{"compound": "orthorhombic TlInTe", "space_group": "Pnma, #62", "system": "with the lattice vectors of AgTlTe", "method": "DFT (PBEsol)", "lowest optical phonon at the zone centre (negative if imaginary) [cm⁻¹]": -27.88}
{"compound": "monoclinic ScBSb2", "space_group": "Cm, #8", "method": "MACE-MPA-0 (machine-learned potential)", "lowest optical phonon at the zone centre (negative if imaginary) [cm⁻¹]": 40.93}
{"compound": "monoclinic W3Nb3C5", "space_group": "Cm, #8", "method": "PET-OMat-S (machine-learned potential)", "lowest optical phonon at the zone centre (negative if imaginary) [cm⁻¹]": 77.71}
{"compound": "tetragonal ordered Mg0.5Zn0.5Te", "space_group": "P-4m2, #115", "system": "+1% isotropic strain within the (001) plane", "method": "DFT (PBEsol)", "lowest optical phonon at the zone centre (negative if imaginary) [cm⁻¹]": 55.34, "mean electronic relative permittivity": 7.175, "long-wavelength refractive index (mean over directions)": 2.679}
{"compound": "In3SbP2", "space_group": "I-4m2", "system": "-1.5% biaxial strain in the (110) plane, other dimensions held", "method": "LDA+SOC", "lowest optical phonon at the zone centre (negative if imaginary) [cm⁻¹]": 36.47}
{"compound": "rhombohedral ordered In0.5Ga0.5P0.5As0.5", "space_group": "R3m, #160", "system": "-0.75% isotropic strain within the (0001) plane", "method": "PET-MAD-S 1.6 (machine-learned potential)", "lowest optical phonon at the zone centre (negative if imaginary) [cm⁻¹]": 59.55}
{"compound": "WC-type niobium mononitride", "space_group": "P-6m2, #187", "method": "PET-MAD-S 1.6 (machine-learned potential)", "lowest optical phonon at the zone centre (negative if imaginary) [cm⁻¹]": 498.6}
{"compound": "InHgAsS3", "space_group": "Cc", "method": "PET-MAD-S 1.6 (machine-learned potential)", "lowest optical phonon at the zone centre (negative if imaginary) [cm⁻¹]": 24.05}
{"compound": "cubic perovskite PTO", "system": "4 GPa", "method": "DFT (PBEsol)", "lowest optical phonon at the zone centre (negative if imaginary) [cm⁻¹]": -131.5}
{"compound": "Cu3Au-type Ir3Sc", "method": "r2SCAN meta-GGA", "lowest optical phonon at the zone centre (negative if imaginary) [cm⁻¹]": 122.4}
{"compound": "monoclinic ordered AlP0.875As0.125", "space_group": "Cm, #8", "method": "DFT (PBE)", "lowest optical phonon at the zone centre (negative if imaginary) [cm⁻¹]": 94.25, "mean electronic relative permittivity": 8.304, "long-wavelength refractive index (mean over directions)": 2.882}
{"compound": "tetragonal NiIrSi2", "space_group": "P4mm, #99", "method": "PET-OMat-S (machine-learned potential)", "lowest optical phonon at the zone centre (negative if imaginary) [cm⁻¹]": 130.6}
{"compound": "LuTaO4", "space_group": "P21", "method": "DFT (PBE)", "lowest optical phonon at the zone centre (negative if imaginary) [cm⁻¹]": 107.9}
{"compound": "rhombohedral HfGa2SrO6", "space_group": "R32, #155", "method": "SevenNet-0 (machine-learned potential)", "lowest optical phonon at the zone centre (negative if imaginary) [cm⁻¹]": -244.1}
{"compound": "GeNbCSn", "space_group": "Pmm2", "method": "PET-OMat-S (machine-learned potential)", "remark": "doubtful: it relaxed to a cell whose proportions differ from the given one's by over 8%", "lowest optical phonon at the zone centre (negative if imaginary) [cm⁻¹]": 40.83}
{"compound": "CuAu-ordered GaSb0.5As0.5", "space_group": "P-4m2, #115", "method": "PET-OMAD-S+D3(BJ) (machine-learned potential)", "lowest optical phonon at the zone centre (negative if imaginary) [cm⁻¹]": 65.16}